Calculated properties

When AlNiRuTi (110) (P4mm) (8.6 Å thick film) is calculated with PBEsol, the electron work function is 4.59 eV. When AlSc3N4 (R-3m) is calculated with PET-OMat-S+D3(BJ) (machine-learned potential), the heat of formation is -1.91 eV/atom. We ran PBE on a neutral vacant gallium site in gallium(III) arsenide (supercell size: 32 atoms) and found that its average outward displacement of the defect's nearest neighbors is -0.207 Å and its maximum host-atom displacement is 0.207 Å. When a neutral Ti-on-Al antisite in TiAlC2 (R-3m) (28-atom cell, from the pure elements) is calculated with PBE, the defect formation enthalpy ΔHf is -2.52 eV. We ran PBEsol on Al substituting for Hg in CdHgSSe (R3m) (under -3% of biaxial strain in the (0001) plane (on the ordered crystal's own axes), 1 in 7) and found that its theoretical HOMO-LUMO energy gap ΔEHL is 0.000 eV. We ran LDA on AlGaO3 (11-20) (R3c) (9.7 Å thick film) and found that its EA is 4.99 eV. In the lab, bulk As2Se3 (phase not stated) shows a smallest direct gap of 2.2 eV (single crystal, optical absorption and photoconduction). We ran r2SCAN+D3(BJ) on a sheet of As2Se3 (C2/m) (1 layer) and found that its theoretical smallest valence-to-conduction band gap at the same k-point is 1.050 eV. When nitrogen on the carbon site (site 4 of 4) in Sn2Si3C4Ge (Cm) (substitution level 1/12) is calculated with r2SCAN, the lattice parameter along the a axis is 5.913 Å, the lattice parameter b is 3.414 Å, the c-axis lattice parameter is 14.46 Å, the average distance from the dopant site to its nearest neighbor is 1.819 Å and the ΔV_atom/V_atom is -0.232 %. When aluminum on the silicon site in 3C-carborundum (substitution level 1/16) is calculated with PBEsol (remark: doubtful), the total spin moment per cell is 0.206 Bohr magnetons and the max. atomic spin moment ms is 0.007 Bohr magnetons. We ran LDA on a two-dimensional crystal of Bi2Sb2S3Te3 (Cm) (number of layers: 1) (remark: doubtful) and found that its VBM depth below vacuum is 6.12 eV. We ran PBE on δ-tungsten mononitride (P-6m2) and found that its N(E) within ~0.2 eV of EF is 0.497 states/eV per atom and its average electron speed at the Fermi level is 7.220 10⁵ m/s. When AgMg (110) (Pm-3m) (11.4 Å thick film) is calculated with revPBE, the surface energy per unit area is 0.86 J/m2.